Simulation summary

formula & symmetry & functional & result \\
\hline
RbTlO2 & R-3m, no. 166 & a calculation of effective masses (r²SCAN on HSE06's structure, without spin-orbit coupling) & hole effective mass in the lightest direction 1.54 m₀; largest principal effective mass of holes 4.53 m₀; separation ΔE between the top valence band and the next lower band at the hole band edge 0.15 eV; minimum interband spacing to the next-higher band over near-edge electron states 4.08 eV; minimum energy spacing between the highest and second-highest valence bands near the band edge 0.00 eV \\
titanium nitride bromide (TiNBr) & R-3m, no. 166 & r²SCAN+D4 & hole effective mass in the lightest direction 0.70 m₀; largest principal effective mass of holes 1.76 m₀; separation ΔE between the top valence band and the next lower band at the hole band edge 0.45 eV; avg. intralayer hole eff. mass 1.76 m₀ \\